DFT results

According to PBEsol, HCdOCl(11-20) surface (space group P6₃mc, hexagonal) (t_film = 7.3 Å) has a theoretical band gap of 3.0 eV.

According to PBE, a (001)-cut slab of MgTe (film thickness ~12 Å) has a theoretical band gap of 0.7 eV.

According to MS2, SiGe (space group Fmmm, orthorhombic) (remark: doubtful) has a theoretical band gap of 0.0 eV. Measurements on Si0.5Ge0.5 (alloy, amorphous) find an optical gap of 1.43 eV (film, hydrogenated a-Si,Ge:H, about 50 at.% Ge, magnetron sputtered, Tauc plot).

According to HSEsol, the (010) surface of Sn2Sb2Te5 (space group Cm) (12.4 Å film) has a theoretical band gap of 0.8 eV.

At the PBE level, AlInAsSb (space group P222₁, orthorhombic) (remark: doubtful: the gap is so narrow that the bands may be crossed or inverted) shows a theoretical band gap of 0.0 eV.

At the HSE06 level, TiZrSeS₅ (space group Pm, monoclinic) shows a theoretical band gap of 1.4 eV.

At the r²SCAN level, In₃AlGa₂P₄As₂ (space group Cm, monoclinic) shows a theoretical band gap of 1.2 eV.

At the GFN1-xTB (tight binding) level, SiC₃ (space group Cm, monoclinic) shows a theoretical band gap of 1.4 eV.

At the PBE0@PBE level, SnSiO₄(110) surface (space group C222₁, orthorhombic) (t_film = 10.2 Å) shows a theoretical band gap of 5.0 eV.

According to LDA, TiHgN₂(11-20) surface (space group P3m1, trigonal) (t_film = 6.9 Å) has a theoretical band gap of 1.4 eV.

At the PBEsol level, Al₄CdNi (space group C2/m, monoclinic) shows a theoretical band gap of 0.0 eV.

At the PBEsol level, ilmenite NaBiO3 (space group R-3) shows a theoretical band gap of 1.2 eV. In the lab, it shows a band gap of 2.53 eV.

At the PBE level, a (111)-cut slab of Ga₆MnLa₂ (~10 Å thick, indexed on the ordered crystal's axes) shows a theoretical band gap of 0.0 eV.

According to GLLB-SC, Bi₂S₂ICl (space group Pmn2₁, orthorhombic) has a theoretical band gap of 3.3 eV.

According to HSE06, a two-dimensional (2D) nanosheet of Sc₂Ge₂S₅ (space group P-3m1, trigonal) (N = 2 layers) has a theoretical band gap of 1.4 eV.

According to HSE06, AlScN₂(11-20) surface (space group R3m, rhombohedral) (t_film = 11.5 Å) has a theoretical band gap of 2.9 eV.

According to PBEsol, cubic CdSe (space group F-43m, cubic) has a theoretical band gap of 0.5 eV. When it is measured, the band gap is 1.7 eV (zincblende, 300 K).

According to rev-vdW-DF2, a sheet of ReAg2Cl6 (space group R-3) (2 layers) has a theoretical band gap of 0.7 eV.

According to r²SCAN, B₄N₂AsP (space group P1, triclinic) has a theoretical band gap of 0.0 eV.

According to r²SCAN, PtGe₂(010) surface (space group Pnnm, orthorhombic) (t_film = 6.2 Å) has a theoretical band gap of 0.0 eV. In experiments on bulk PtGe2 (Pnnm), the band gap is 0 eV (metallic, no gap).

At the rSCAN level, a two-dimensional (2D) nanosheet of ScSbSeTe₂ shows a theoretical band gap of 1.0 eV.

At the r²SCAN level, In₃Al₃S₇ (space group Pm, monoclinic) shows a theoretical band gap of 0.0 eV.

At the PBE+D3(BJ) level, WSTe (space group P-3m1, trigonal) shows a theoretical band gap of 0.3 eV.

At the LAK level, the (0001) surface of β-Si3N4 (space group P63/m) (5.9 Å film) shows a theoretical band gap of 2.8 eV. In the lab, bulk Si3N4 (amorphous) shows a band gap of 5.0 eV (298 K).